Simulation summary

Within r²SCAN, the (11-23) surface of Fe6Co [R-3m] is found to have a surface energy of 2.74 J/m^2.
Within r²SCAN, the (001) face of orthorhombic La$_{2}$ThSe$_{5}$ [Pnma] is found to have a surface energy of 0.46 J/m^2.
BaCa2Y6O12 [P-6] was studied in Boltzmann equation in the hybrid HSE06, where its coherence fraction κ$_{C}$/κ$_{L}$ at 300 K (HSE06, BTE) equals 20.00 %, its κ$_{L}$,max/κ$_{L}$,min at 300 K (HSE06, BTE) equals 2.48, its lattice thermal conductivity along the least conductive direction at 300 K (BTE, HSE06) equals 2.02 W m-1 K-1, its average phonon broadening relative to mode frequency at 300 K from the BTE with the HSE06 hybrid functional equals 3.66 % and its κ$_{l}$,avg (HSE06, T = 300 K) equals 3.02 W m-1 K-1.
Within derived from AMSET without the carriers' screening of phonons (r²SCAN's bands fitted to HSE06's, with spin-orbit coupling), and from the phonons' Boltzmann equation (r²SCAN), triclinic BaGa$_{2}$SiSe$_{6}$ [P1] is found to have a dimensionless figure of merit at 600 K, optimised over electron concentration, with the phonon thermal conductivity scaled from 300 K of 0.52.
Within G0W0@r²SCAN, tetragonal Ca$_{3}$Ga$_{2}$O$_{6}$ [I4/mmm] is found to have a theoretical lowest direct QP bandgap (G0W0, before subtracting the exciton binding energy) of 4.89 eV.
Within a calculation of effective masses (r²SCAN on HSE06's structure, without spin-orbit coupling), orthorhombic In$_{2}$AlN$_{3}$ [Cmc2$_{1}$] is found to have an energy separation between the highest and second-highest valence bands at the VBM k-point of 0.01 eV.
Within AMSET without the carriers' screening of phonons (r²SCAN's bands fitted to HSE06's, with spin-orbit coupling), trigonal Cd$_{3}$Te$_{2}$S [P3m1] is found to have a fraction of electron scattering due to polar phonons in the pure crystal at 600 K of 97 %, an n-type power factor anisotropy at 600 K (AMSET, best-axis peak over worst-axis value at the same doping) of 1.1, a peak n-type thermoelectric power factor S²σ at 600 K along the most favorable axis, from AMSET of 3.9 μW/(cm K²), an n-type electrical conductivity from AMSET at a carrier density of 10¹⁹ cm⁻³ and T = 600 K of 162 S/cm and a μ$_{n}$ from AMSET at 600 K and 10¹⁹ electrons/cm³ of 101 cm2/V·s.
monoclinic Hf$_{2}$Zr$_{2}$N$_{3}$ [C2/m] (compare: mixture) was studied in BEEF-vdW against the same mixture relaxed again, where its E(compound) − E(competing-phase mixture) in BEEF-vdW equals 19 meV per atom.
Within strained cells' stresses (r²SCAN), monoclinic Cu$_{2}$Al$_{2}$SeS$_{3}$ [C2] is found to have an input longitudinal modulus for the AMSET calculation of 133 GPa.
rhombohedral Ga$_{3}$O$_{3}$N [R$\bar{3}$m] was studied in GGA-PBEsol, where its density ρ equals 6.25 g cm⁻³ and its ΔE vs. competing phases equals 37 meV per atom.
Within r²SCAN, orthorhombic NdRu2B2 [Fddd, No. 70] is found to have an enthalpy of formation of -0.58 eV/atom.
Within r²SCAN, Ba2BiSbO6 [R-3] is found to have a density ρ of 7.41 g cm⁻³, a ΔE vs. competing phases of -42 meV per atom and an energy of cohesion of 4.83 eV/atom.
Within r²SCAN, Mg6SeS5 [C2/m] is found to have a κ$_{lat}$ along the a axis at 300 K from the phonon Boltzmann equation in r2SCAN of 6.46 W m-1 K-1, a b-axis κ$_{l}$ at T = 300 K obtained by solving the BTE with the r²SCAN functional of 6.13 W m-1 K-1, a lattice thermal conductivity κ$_{L}$ in the c direction at 300 K from the phonon BTE with the r2SCAN functional of 6.52 W m-1 K-1, a cutoff MFP giving half of the total lattice thermal conductivity at 300 K by the BTE with the r2SCAN meta-GGA of 41.5 nm, a r2SCAN-BTE orientationally averaged lattice thermal conductivity at 300 K in the isotopically pure limit of 6.43 W m-1 K-1 and a Γ$_{4ph}$/Γ$_{total}$ of heat-carrying phonons at 300 K (r2SCAN, BTE) of 10.5 %.
Within r²SCAN, orthorhombic Sc$_{2}$TaCo$_{3}$ [Cmmm] is found to have a density ρ of 8.19 g cm⁻³, a ΔE vs. competing phases of -10 meV per atom, an energy of cohesion of 5.31 eV/atom and an electronic density of states at the Fermi level N(E$_{F}$) of 0.33 per eV per atom.
Within BSE on r²SCAN, monoclinic Sn$_{2}$OF$_{5}$ [C2/m] is found to have a F K-edge linear dichroism of 1.76 Mb and an energy of the first F K-edge peak below the conduction band minimum (BSE) of 1.6 eV.
monoclinic TiTeS [P2$_{1}$/m] was studied in r²SCAN+D4, where its volume equals 24.7 Å³ per atom.